(001) rutile-type CaBr2 surface (space group P42/mnm), 8.8 Å thick
functional: DFT (PBE)
electron affinity (EA): 2.40 eV

(0001) hcp Fe surface, 3.8 Å thick
functional: DFT (PBEsol)
remark: doubtful
work function: 5.18 eV
observed: Fe (α, Im-3m): work function 4.5 eV (thermionic)

Ti4Si3Ge (space group Fmmm)
functional: PET-MAD-S 1.6 (machine-learned potential)
bulk modulus B0: 130 GPa

(001) TiAl2 surface (space group I41/amd), 6.0 Å thick
functional: DFT (r2SCAN)
electronic density of states near the Fermi level (within about 0.2 eV): 0.384 states/eV per atom

BaSrTi2O6 (space group Fm-3m)
functional: DFT (r2SCAN)
volume: 12.4 Å³/atom

Ba4Mg2In2Si3Ge (space group Fmm2)
functional: DFT (PBE)
electronic density of states near the Fermi level (within about 0.4 eV): 0.479 states/eV per atom

PbSiCl6 (space group C2)
functional: PBE+D3(BJ)
calculated band gap Eg: 3.27 eV

Mg4SnSiO8 (space group P2/m), neutral Si-on-Mg antisite (6-fold site), 28-atom cell, from the pure elements
functional: RPBE
remark: doubtful: it includes the strain energy of another functional's geometry
defect formation energy: 5.31 eV

Ga2AlP2Sb (space group Imm2), biaxial ε∥ = -2.25% on (001) ≡ {001}_tet
functional: DFT (LDA)
calculated largest gap near EF: 0.680 eV
calculated ε(lowest unoccupied) − ε(highest occupied): 0.680 eV

hcp Ag
functional: DFT (r2SCAN)
electronic density of states near the Fermi level (within about 0.2 eV): 0.279 states/eV per atom

(001) CoAl6 surface (space group Immm), 9.8 Å thick
functional: PET-OMat-S (machine-learned potential)
surface energy per unit area: 0.81 J m-2

AlB3N2P2 (space group Cm), two-dimensional (2D) nanosheet, thickness of 2 layers
functional: HSE06@PBE
calculated band gap Eg: 2.56 eV

HfTiO4 (space group I-4m2)
functional: DFT (PBE)
volume: 12.9 Å³/atom

R8 Ge (space group R-3), neutral H interstitial, under +1% of biaxial strain in the (0001) plane, 32-atom cell
functional: GFN1-xTB (tight binding)
electronic density of states near the Fermi level (within about 0.4 eV): 0.202 states/eV per atom

Sc3In2N5 (space group Immm)
functional: DFT (PBEsol)
formation energy: -1.16 eV per atom

LaRu2As2 (space group I4/mmm)
functional: DFT (PBEsol)
electronic density of states near the Fermi level (within about 0.4 eV): 0.529 states/eV per atom